Calculated properties

1. tetragonal TiHf₃N₄ [No. 123], carbon atom occupying a nitrogen lattice site (next to 2 Hf and 4 Ti), 1 out of 16: vdW-DF2 density of states within about 0.4 eV of the Fermi level 0.379 states/eV per atom
2. rhombohedral Sc₈CAs₃S₃ [No. 166]: r²SCAN+D3(BJ)-ATM density of states within about 0.4 eV of the Fermi level 0.503 states/eV per atom